Computed values

When the first intermediate in the aqueous cleavage of the Ga-As bond of Ga(OH)2(H2O)-AsH2 (a cluster model of GaAs) by acetic acid (3 further explicit waters, etchant at 1 mol/L, a path on which the metal first binds the new group; at this point: with the bond whole and a new group other than water on the metal) is calculated with ωB97M-V/SMD//B3LYP-D4, the Ga-As Wiberg bond order (bond to the leaving group) is 0.99, the intrinsic atomic orbital charge on the central Ga is 1.03 e and the intrinsic atomic orbital charge on the leaving As is -0.10 e.